Computed values

When interstitial Br in W (space group Im-3m) (under 1 bar of Br2, if no compound forms) is calculated with r2SCAN+rVV10 on rescaled r2SCAN geometries (remark: not checked against measurements; the small cell strains the interstitial, raising its energy), the log₁₀ solubility of Br (Br/host atomic ratio) at 100 °C is -158.7, the log₁₀ solubility of Br (Br/host atomic ratio) at 400 °C is -89.8 and the log₁₀ solubility of Br (Br/host atomic ratio) at 800 °C is -57.8.
When Br in an interstitial position in cubic Mo (space group Im-3m, No. 229) (in equilibrium with HBr and H2 at 1 bar each, compound phases excluded) is calculated with PBEsol on rescaled r2SCAN geometries (remark: not checked against measurements; the small cell strains the interstitial, raising its energy), the log₁₀ solubility of Br (Br/host atomic ratio) at 100 °C is -120.7, the log₁₀ solubility of Br (Br/host atomic ratio) at 400 °C is -68.9 and the log₁₀ solubility of Br (Br/host atomic ratio) at 800 °C is -44.8.
We ran r2SCAN+rVV10 on rescaled r2SCAN geometries on interstitial Br in TiSi2 (space group Fddd) (Br takes a site of Si and pushes that atom out, under 1 bar of Br2, if no compound forms) (remark: not checked against measurements) and found that its log₁₀ solubility of Br (Br/host atomic ratio) at 100 °C is -56.6, its log₁₀ solubility of Br (Br/host atomic ratio) at 400 °C is -33.5 and its log₁₀ solubility of Br (Br/host atomic ratio) at 800 °C is -22.8.